First-principles data

the reaction N2H4* → NH2NH* + H* on Rh(111) precovered with 1.3 (Cp) per nm², 1.57 nm² cell; RPBE//rev-vdW-DF2; activation barrier relative to the adsorbed reactant 0.78 eV; reverse E$_{a}$ relative to isolated adsorbed products 1.07 eV
the reaction CCCHO* → HCO* + C2* on Ir(100); RPBE//rev-vdW-DF2; activation barrier relative to the adsorbed reactant 0.76 eV